At the r2SCAN+rVV10 level, the magnesium chromium sulfide Mg$_{2}$Cr$_{2}$S$_{5}$ [Pmm2] (remark: the magnetic order is undecided) shows a magnetic moment per atom of 0.67 Bohr magnetons per atom.
According to r2SCAN+rVV10, Zn$_{2}$O(CN$_{2}$) [C2/c] has a magnetic moment per atom of 0.00 Bohr magnetons per atom.
At the r2SCAN+rVV10 level, the ruthenium tantalum oxide RuTaO$_{5}$ [P-1] shows a magnetic moment per atom of 0.00 Bohr magnetons per atom.
According to r²SCAN, the Ti-Ru-Cu compound Ti$_{4}$Ru$_{3}$Cu$_{3}$ [Pmma] has a magnetic moment per atom of 0.00 Bohr magnetons per atom.
According to r2SCAN+rVV10, CsRbKAuPb3Sn [P21/m] has a magnetic moment per atom of 0.00 Bohr magnetons per atom.
According to r²SCAN, ordered Ga$_{0.2}$Al$_{0.8}$N [Cmc2$_{1}$] has a magnetic moment per atom of 0.00 Bohr magnetons per atom.
At the r2SCAN+rVV10 level, the bismuth zinc zirconium oxide Bi$_{2}$ZnZrO$_{6}$ [Pc] shows a magnetic moment per atom of 0.00 Bohr magnetons per atom.
According to HSE06, the manganese chromium sulfide Mn$_{2}$CrS$_{3}$ [C2/c] has a magnetic moment per atom of 0.00 Bohr magnetons per atom.
At the r²SCAN level, the platinum silver carbide PtAgC [P-1] shows a magnetic moment per atom of 0.00 Bohr magnetons per atom.
According to r2SCAN+rVV10, the scandium tungsten arsenide ScWAs$_{3}$ [Cm] (remark: the magnetic order is undecided) has a magnetic moment per atom of 0.00 Bohr magnetons per atom.
According to r²SCAN, ordered Na$_{0.5}$Li$_{1.5}$HgO$_{2}$ [C222] has a magnetic moment per atom of 0.00 Bohr magnetons per atom.
At the r²SCAN level, the tantalum cobalt germanide TaCo$_{4}$Ge$_{4}$ [P2$_{1}$/m] shows a magnetic moment per atom of 0.00 Bohr magnetons per atom.
According to r2SCAN+U, Ni3MnO6 [R3] has a magnetic moment per atom of 0.10 Bohr magnetons per atom.
At the r²SCAN level, the Ti-Au-Ga compound TiAuGa [F-43m] shows a magnetic moment per atom of 0.00 Bohr magnetons per atom.
At the r2SCAN+U level, the strontium copper oxide SrCu$_{3}$O$_{4}$ [Pmmm] shows a magnetic moment per atom of 0.00 Bohr magnetons per atom.
At the r²SCAN level, ZrGe$_{2}$N$_{4}$ [P-3m1] shows a magnetic moment per atom of 0.00 Bohr magnetons per atom.
At the r²SCAN level, LiBe$_{3}$O$_{2}$(BO$_{3}$) [P2$_{1}$] shows a magnetic moment per atom of 0.00 Bohr magnetons per atom.
According to r²SCAN, the calcium silver selenide CaAgSe$_{2}$ [P1] has a magnetic moment per atom of 0.00 Bohr magnetons per atom.
According to r²SCAN, the Mn-Pt compound Mn$_{2}$Pt [Immm] has a magnetic moment per atom of 0.00 Bohr magnetons per atom.
According to r²SCAN, Ge$_{3}$MoN$_{4}$ [P-6m2] has a magnetic moment per atom of 0.00 Bohr magnetons per atom.
According to r2SCAN+rVV10, Nb$_{2}$SeO$_{6}$ [C2] has a magnetic moment per atom of 0.00 Bohr magnetons per atom.
At the HSE06 level, NaInS2 [R-3m] shows a magnetic moment per atom of 0.00 Bohr magnetons per atom.
At the r²SCAN level, the barium gold gallium oxide BaAuGaO$_{4}$ [Pnna] shows a magnetic moment per atom of 0.00 Bohr magnetons per atom.
At the r²SCAN level, the lanthanum yttrium aluminum oxide LaYAl$_{2}$O$_{6}$ [Imm2] shows a magnetic moment per atom of 0.00 Bohr magnetons per atom.
At the r2SCAN+rVV10 level, the nickel bismuth sulfide Ni$_{4}$Bi$_{2}$S [C2/m] shows a magnetic moment per atom of 0.00 Bohr magnetons per atom.
According to r2SCAN+rVV10, the silver gallium tin oxide AgGaSnO$_{2}$ [P-3m1] has a magnetic moment per atom of 0.00 Bohr magnetons per atom.
At the r²SCAN level, silica [Ibam] shows a magnetic moment per atom of 0.00 Bohr magnetons per atom.
According to r2SCAN+rVV10, BiAl₃O₆ [P-1] has a magnetic moment per atom of 0.00 Bohr magnetons per atom.
According to r²SCAN, the zirconium niobium tungsten nitride ZrNbWN$_{5}$ [Pbca] has a magnetic moment per atom of 0.00 Bohr magnetons per atom.
At the r2SCAN+rVV10 level, the bismuth manganese rhodium selenide BiMnRhSe$_{4}$ [P2/c] shows a magnetic moment per atom of 0.00 Bohr magnetons per atom.
At the r2SCAN+U level, HoCdMnScO$_{6}$ [Pm] (remark: 4f moments left out; the magnetic order is undecided) shows a magnetic moment per atom of 0.00 Bohr magnetons per atom.
At the r²SCAN level, KP$_{3}$I$_{4}$ [P-1] shows a magnetic moment per atom of 0.00 Bohr magnetons per atom.